First-principles data

PBEsol run on HfPd2Te6 in R-3 finished: volume = 26.1 Å³/atom
rVV10 run on Ge2S3 in R-3m finished: density of states within about 0.2 eV of the Fermi level = 0.422 states/eV per atom
AM05 run on ScNbCo4 in F-43m, +2% biaxial strain in the (110) plane finished: density of states within about 0.2 eV of the Fermi level = 1.344 states/eV per atom
N12-SX run on pyroxene-type BiGaO3 finished: calculated band gap = 3.42 eV